Within HSE06 on r2SCAN geometries, the recoil ejection of O from the surface of pristine (100) facet of MgO (50° off-normal (outward) kick at a random open azimuth on the outermost O atom, 5-fold O-Mg bonded to the surface, 1.41 nm² surface cell at 0 K) (remark: not checked against measurements) is found to have a rigid dissociation energy for loss of neutral O (no atoms relaxed) of 9.02 eV. The band of the Hf-N stretch of N bonded to two C and Hf (mixed with the rock of CH3 bonded to N; symmetric N-C stretch of CH3 bonded to N; one mode per cell) at the reacting site after the step Hf(NMe2)4 → Hf(NMe2)3* + NMe2* on adsorbate-free Ge(100) with tilted dimers in a p(2×2) arrangement (cell area 1.3 nm²) was studied in r2SCAN+rVV10 (remark: the product may have lower forms), where its average interatomic distance in the bonds that stretch equals 1.996 Å, its Cartesian interatomic force constant along the bond equals 20.1 eV/Å² and its relative contribution of the named vibration to the band equals 44 %. An O atom (in O2Ru; bonded to Ru) of reacted RuO4 (split into ClO2Ru (with Cl from the slab, on Si) and 2 × O (on Si)) on Cl/Si(111) (1 ML, one Cl on each top Si) (surface coverage 0.87 nm⁻²) was studied in PBEsol ΔSCF on r2SCAN+rVV10 geometries (remark: not checked against measurements; other products may be lower; less sure, as electrons probably drifted into a level that the hole pulls down), where its O 1s XPS chemical shift referenced to the O atom bonded to Ru in the free RuO4 molecule equals -2.31 eV. Within PBEsol ΔSCF on r2SCAN+rVV10 geometries, a C atom (in C2H2; bonded to H and C, and to Si of the surface) of reacted C2H2 (turned into C3H5 (with CH3 from the slab, on Si)) on silylated SiO2 (α-cristobalite, (101) face) with 2.4 –OSi(CH₃)₃ and 2.4 residual OH per nm² (surface coverage 0.61 nm⁻²) (remark: not checked against measurements; one of several forms of this termination; other products may be lower) is found to have a BE(C 1s) − BE(C 1s of C bonded to H and C in gaseous C2H2) of -3.01 eV. Within PBEsol ΔSCF on r2SCAN+rVV10 geometries, a Cl atom (bonded to Mo) of intact adsorbed MoCl5 on clean Rh(111) (surface coverage 1.01 nm⁻²) (remark: its lab check passed, but had no case like this; includes a rearrangement of the slab; a charge-transfer final state, so the main line may lie higher) is found to have a Cl 2p3/2 core-level binding energy relative to EF (calibrated against one experimental peak) of 197.47 eV. La_Hf–V_O in ordered Hf0.5Zr0.5O2 (space group Pc) (ordered alloy, lowest-energy configuration for each charge state) was studied in HSE06 (remark: not checked against measurements), where its P_min (q = -1, EF at VBM), lowest principal value of the elastic dipole tensor Pij (P > 0 for expansion) equals 9.4 eV, its intermediate principal value of the elastic dipole tensor (positive = expansive) for charge state -1, Fermi level at the VBM equals 14.6 eV and its maximum principal elastic dipole, charge -1, EF − E_VBM = 0 (positive for expansion) equals 17.8 eV. TiO2:Zn,Ta (α-PbO2 type, 2 Zn_Ti + 4 Ta_Ti per 12 f.u.) (most stable arrangement identified, cell fully relaxed at 0 GPa) was studied in PBEsol (remark: the same calculation in r2SCAN+rVV10 missed its lab check; these methods wrongly put other TiO2 phases below rutile; the α-PbO2-type cell's phonons weren't tested), where its relative phase energy E − E(rutile) equals -14.4 meV per formula unit. a single V adatom on H/Ru(0001) (θ_H = 1 ML in fcc hollows) was studied in r2SCAN+rVV10, where its d_min(adatom–H) at the lowest-energy adsorption site equals 1.94 Å, its adsorption height at the most stable site, measured from the clean surface's topmost atom equals 0.57 Å, its net atomic charge from Bader analysis at the most stable site equals 1.09 e and its magnitude of the adatom's Hirshfeld magnetic moment (spin only) at the lowest-energy site equals 0.00 μ_B. the reaction Pt(acac)2(g) + 23 O3(g) → Pt(s) + 10 CO2(g) + 23 O2(g) + 7 H2O(g) (acac: acetylacetonate) was studied in optB88-vdW//rev-vdW-DF2 (remark: this method missed its lab check, putting depositions too far uphill), where its electronic energy of reaction equals -79.41 eV, its ΔG_rxn (200 °C, each gas at 1 bar) equals -90.16 eV, its ΔG_rxn (300 °C, each gas at 1 bar) equals -92.46 eV and its ΔG_rxn (400 °C, each gas at 1 bar) equals -94.70 eV. Within r2SCAN, Re migration by the vacancy mechanism in TaN (space group P-62m) (on Ta's site, paired with a vacancy of Ta) is found to have a q_Bader(Re) at the transition state of 0.21 e, a μ(Re) at the transition state of 0 μ_B, a defect relaxation volume in the saddle-point configuration of -1.7 Å3, a shortest Re-N interatomic distance at the saddle point of 1.98 Å and a shortest Re-Ta interatomic distance at the saddle point of 2.54 Å. Within r2SCAN+rVV10//rev-vdW-DF2, MoO2Cl2* → MoO2Cl* + Cl* on I-precovered, Si-terminated Mo3Si(110) (5.9 I/nm²) (surface cell area 1.35 nm²) (remark: the same calculation in rev-vdW-DF2 missed its lab check on clean surfaces' barriers; the barrier may be far too high, as the path may not begin at the reactant's lowest pose; the layer rearranges into a higher form than its reference, and a lower one may exist; it binds differently on the clean surface) is found to have a change in apparent activation energy relative to the clean surface, both measured from the gas phase of 3.18 eV. the surface reaction Al(CH3)2Cl(ads) → Al(CH3)2(ads) + Cl(ads) on Al/Ir-terminated IrAl(110) initially covered with CH3 at 7.8 per nm² (surface cell area 1.02 nm²) was studied in r2SCAN+rVV10//rev-vdW-DF2 (remark: the same calculation in rev-vdW-DF2 missed its lab check on clean surfaces' barriers; the surface itself rearranges; the layer rearranges into a higher form than its reference, and a lower one may exist), where its intrinsic activation energy of the surface step, from the adsorbed reactant equals 2.44 eV and its apparent activation barrier, referenced to the gas-phase reactant equals 1.67 eV. One impact of a neutral 35 eV Ar atom on pristine amorphous Al2O3 surface (projectile launched perpendicular to the surface, aimed to miss oxygen 0.6 Å deep by 0.79 Å and aluminum 1.2 Å deep by 0.88 Å, 0 K substrate, depths taken from the highest host atom, negative above it) was studied in r2SCAN molecular dynamics (remark: one trajectory, not a mean; a learned potential made the glass), where its ΔE_pot at 42.8 fs equals 14.37 eV, its ΔE_pot at 66.4 fs equals 18.25 eV, its ΔE_pot at 109.7 fs equals 16.26 eV, its ΔE_pot at 130.4 fs equals 17.37 eV, its ΔE_pot at 149.7 fs equals 15.75 eV and its ΔE_pot at 191 fs equals 12.70 eV. Randomly placed Sn atoms on Si sites in NiSi (space group Pnma) (6.2 per 100 lattice sites, or 12% of the Si sites) was studied in PBEsol, where its density of states at the Fermi level equals 0.28 states/(eV atom). Within PBEsol on r2SCAN geometries, an Ir_Ta center in tetragonal N3 Ta4 (space group I4/mmm) (ordered-vacancy NaCl-type structure, most stable of the symmetry-inequivalent sites) (remark: not checked against measurements) is found to have a heat of solution of iridium (references: bulk Ir and bulk Ta) of 3.10 eV. Within TASK, interstitial O near the interface of ZrO2/SiO2 on Si(001) (1.5 Å into the amorphous SiO2 from interface 3, the second interface of SiO2 with ZrO2, bonded to 1 O + 1 Si at charge 0, bonded to 2 Si at charge -2) (remark: one site in one model; shallow levels aren't counted) is found to have a stable charge state throughout the Si band gap of -2 e. the aqueous conversion of [Ti(C2H5NO2)(OH)(H2O)4]²⁺ (octahedral, doublet, ligand bound by 1 carboxyl O, protonated at amine N) to [Ti(C2H4NO2)(H2O)4]²⁺ (octahedral, doublet, ligand bound by 1 amine N and 1 carboxyl O) (balanced by liquid water; ligand, in any protonation state: glycinate) was studied in PBE0-D3(BJ)/SMD//B3LYP-D4 with no outer waters (remark: not checked against measurements), where its change in standard Gibbs free energy at 25 °C equals 16.7 kJ/mol. Within r2SCAN, Ag migration by the vacancy mechanism in ZrB2 (space group P6/mmm) (on Zr's site, paired with a vacancy of Zr, rich limits set by the pure elements or spontaneous vacancies, ignoring other compounds) (remark: this method missed its lab check; may not be converged with the cell's size; diffusion in real samples may be far faster) is found to have an activation energy of diffusion with equilibrium vacancies, Zr-rich of 9.85 eV and an activation energy of diffusion with equilibrium vacancies, B-rich of 6.65 eV. Within r2SCAN, oxygen vacancies in monoclinic ZrO2 (O site, CN = 4, charge state 0) (remark: a lower structure may have been missed; this charge state may not be the stable one) is found to have a d(vac–Zr) for the 2 Zr atoms closest to the vacancy of 2.16 Å, a distance from the vacancy to the 3rd nearest Zr atom of 2.26 Å, a separation between the vacancy and its 4th closest Zr atom of 2.28 Å, a d(vac–O) for the 2 O atoms closest to the vacancy of 2.52 Å, a distance from the vacancy to the 3rd nearest O atom of 2.60 Å and a separation between the vacancy and its 4th closest O atom of 2.61 Å. Within DD-PBE0 on HSE06 geometries, Mg_Ga–V_P in 3C-GaP (charge -1, spin 1/2, about Cs symmetry, nucleus: P with 4 Ga at 2.35 to 2.38 Å, 5.85 Å from the atom with the most spin, mean of 2 alike) (remark: the isotropic part lacks core polarization) is found to have a ³¹P Fermi contact hyperfine constant of 97.6 MHz and a dipolar ³¹P hyperfine coupling T (A∥ = A_iso + 2T) of 10.4 MHz. Within r2SCAN ΔSCF, an O atom (neighbours Ga at 1.80 Å (which has 4 O), Zn at 1.90 Å (4 O), Zn at 1.98 Å (4 O); 3.23 Å from the defect) at an O vacancy holding one H (charge +1; as H on metal; the missing O was bonded to 2 Ga and 1 Zn; nearest metals Ga at 2.1 Å, Zn at 2.3 Å, Ga at 2.4 Å, Ga at 3.0 Å and Zn at 3.2 Å) in amorphous oxide of Ga and Zn in the atomic ratio 1:2 (remark: not checked against measurements; a learned potential made the glass; includes a lasting rearrangement of the glass; without the cell's charged background, about 0.2 eV higher per unit of positive charge) is found to have an O 1s BE shift vs. mean O BE of the defect-free film of -0.63 eV. Ag on Zn's site next to Na on Zn's site in wurtzite ZnO (space group P63mc) (charge -1, Cs symmetry) was studied in PBEsol at r2SCAN's lattice, where its mean Na–O distance (defect Na to 4 O neighbours) equals 2.202 Å. The ligand transfer F* + AlCl2(CH3) → Cl* + AlFCl(CH3), which hands Cl to a top Sn atom (originally bonded to 5 O and 1 F) on rutile-structured SnO2(110) after surface fluorination to 9.3 F/nm² (1.29 nm² surface cell) was studied in rev-vdW-DF2//r2SCAN+rVV10 (remark: not checked against measurements; sensitive to the slab's thickness), where its adsorption energy before reaction (negative if bound) equals -1.16 eV, its energy of reaction from the isolated reactants to the adsorbed products, without desorption equals -1.54 eV and its E_rxn for the most stable form of the surface found, isolated reactants to isolated products equals -0.51 eV. Si3H8* → SiH3SiH2SiH2* + H* on Co/Si-terminated CoSi(100) with 2.6 acac per nm² (1.56 nm² cell, acac: acetylacetonate) was studied in harmonic transition-state theory on optB88-vdW//rev-vdW-DF2 (remark: the same calculation in rev-vdW-DF2 missed its lab check on clean surfaces' barriers), where its log10(k_rev/s⁻¹) at 300 °C, per site at unit coverages equals 11.3 and its log10(reaction probability per collision from the gas) at 300 °C, site blocking by the layer ignored equals 0.0. Within PBEsol, the band of the Hf-O stretch of O bonded to Hf and two Zn (mixed with the symmetric Zn-O stretch of O bonded to Hf and two Zn; one mode per cell) at the reacting site after the step O-H* + O-HfCl3* → (O)2HfCl2* + HCl (earlier: HfCl4 binds at O-H and loses Cl as HCl) on amorphous InGaZnO4 surface carrying 6.9 × 10¹⁴ OH/cm² (cell area 1.2 nm²) (remark: one small patch, and a learned potential made the glass; the product may have lower forms) is found to have an average interatomic distance in the bonds that stretch of 1.938 Å. the pre-reactive complex in the gas-phase oxidative addition of SiH2Cl2 to Rh(Me-amd)(CO)2 giving RhH(Me-amd)(SiHCl2)(CO)2 (singlet; Me-amd: N,N'-dimethylacetamidinate) was studied in ωB97X-D3(BJ), where its ΔS with respect to the free reactants at 298 K and 1 bar equals -168.0 J/(mol K) and its Σq_Hirshfeld (atoms of reactant 1) equals 0.13 e. Within r2SCAN on PBEsol geometries, interstitial F at the 1/2⟨111⟩ screw dislocation in Ta (space group Im-3m) (Burgers vector 1/2⟨111⟩, line along ⟨111⟩, one defect per 8.5 Å of line) (remark: this method missed its lab check) is found to have a defect–dislocation interaction energy, with attraction counted as positive of 0.13 eV. Within r2SCAN+rVV10, the reaction Zn(C2H5)2(g) → ZnC2H5* + C2H5* (dissociative adsorption; ZnC2H5 goes to the N rest atom and C2H5 to the Ga adatom) at an adatom and the nearest rest atom (bare Ga and bare N) on clean GaN(000-1)-2×2 with Ga adatoms (1.05 nm² cell) (remark: not checked against measurements) is found to have a reaction energy ΔE, separated reactants → product of -3.73 eV. Within r2SCAN, Sn diffusion along the Si-terminated 3C-SiC(111)/Cu(111) coincidence interface (surface cell ratio 13:9, misorientation 13.9°, ε1 = -1.4% and ε2 = -1.4% in SiC) (remark: this method missed its lab check; an idealized interface) is found to have a migration energy of the Sn–vacancy pair on Cu sites along [-101] of 1.03 eV and a migration energy of the Sn–vacancy pair on Cu sites along [1-21] of 1.03 eV. Within r2SCAN, AlP:C (F-43m, N_C = 7.6×10²⁰ cm⁻³, 3.12% of Al sites) (without spin-orbit coupling, periodic arrangement of neutral dopant atoms, undoped bulk r2SCAN cell dimensions) (remark: not checked against measurements) is found to have a ratio of doped to pristine conduction band velocity where EF would lie with one electron per dopant, corrected for the array's zone folding of 0.82, a Bloch character of the unfolded conduction band at the filling level for one electron per dopant atom of 65 %, a C contribution to the conduction band at the energy reached by filling it with one electron per dopant of 9.0 % and a contribution of the replaced host atom to the conduction band before doping, at the Fermi level for one electron per dopant of 1.6 %. Mn-for-Co substitution at the B20 CoSi(001)//O-terminated α-quartz SiO2(0001) coincidence interface (areal solute density 1/1.54 nm⁻², commensurate 8:7 surface cells, θ = 0°, ε(SiO2) = 2.9%, 1.8%) was studied in RPBE (remark: the same calculation in r2SCAN missed its lab check; an idealized interface, with no sites tried inside the SiO2; the partner has distorted; the host has moments that may be an artifact; the interface was relaxed in a higher electronic state; the conductor would break within itself first; the fracture surfaces are metastable; the bare oxygen-rich face may have a lower form), where its Rice-Wang change in work of separation per solute atom, solute on the CoSi fracture surface (negative if embrittling) equals 0.10 eV. An In atom (bonded to 5 O; 3.17 Å from the defect) at an O vacancy holding one H (charge -1; as H on metal; the missing O was bonded to 3 In and 1 Ga; nearest metals Ga at 1.6 Å, In at 1.8 Å, In at 2.3 Å, In at 2.7 Å and In at 3.4 Å) in amorphous multicomponent oxide with In, Ga and Zn cations in a mole ratio of 3:1:1 was studied in LAK on r2SCAN geometries (remark: such values missed their lab check, which had only other elements; a learned potential made the glass; metals trap two of the electrons, and in HSE06 such forms are almost never as stable as charge +1), where its ¹¹⁵In NMR quadrupolar coupling parameter C_Q equals 202 MHz.